We ran r2SCAN+rVV10 with HSE06 band edges on a NaF (100)/HgI2 (001) junction and found that its valence-band edge of NaF above that of HgI2 is -2.36 eV and its conduction-band edge of NaF above that of HgI2 is 4.70 eV.
When a CdF2 (111)/hexagonal Si3N4 (0001) junction is calculated with r2SCAN+rVV10 with HSE06 band edges, the valence-band edge of CdF2 above that of Si3N4 is -3.71 eV and the conduction-band edge of CdF2 above that of Si3N4 is -4.28 eV.
We ran r²SCAN on an amorphous SiO2/HfO2 gate stack with 75% Ba–25% Ta oxide dipole layer (remark: a learned potential made the glass) and found that its threshold voltage shift is -1.09 V, its thickness gain is 3.19 angstrom and its formation energy E_f per cation (crystalline oxide reference) is -1.32 eV.
When Ir(001) on CuAlO2(01−12) (delafossite structure) is calculated with r2SCAN+rVV10 with HSE06 band edges, the electron Schottky barrier is 2.24 eV.